[r2SCAN] tetragonal As1 Pd6 Zn1 [P4/mmm]: free-carrier plasma energy without interband screening = 3.84 eV, unscreened plasma energy (minimum over polarisation directions) = 3.78 eV, localized surface plasmon resonance quality factor −ε1/ε2 at 633 nm = 0.20, solar absorptivity of the opaque material = 35 %, luminous transmittance of a 10 nm thick film = 14 %, hyperbolic bandwidth = 0.00 eV